With PET-OMat-S+D3(BJ) (machine-learned potential), we obtain for neutral V_B in GaBP₂ (Pmc2₁, #26) (32-atom cell, from the pure elements) a defect formation energy of 2.68 eV.
With DD-r2SCANH, we obtain for S substituting for Se in CaSeO4 (Cmce) (1 in 4) a calculated width of the largest electronic gap close to EF of 8.232 eV and a calculated HOMO-LUMO gap of 8.232 eV.